Compound & System & Theory & Remark & Stable charge with the Fermi level at the VBM of β-Ga2O3 [e] & Stable charge with the Fermi level at the CBM of β-Ga2O3 [e] \\
\hline
interstitial H near the interface of amorphous Al2O3 on β-Ga2O3(-201) & 1.2 Å into the amorphous Al2O3 from interface 2, bonded to 1 O at charge +1, bonded to 1 Ga at charge -1 & TASK & one site in one model; shallow levels aren't counted & 1 & -1 \\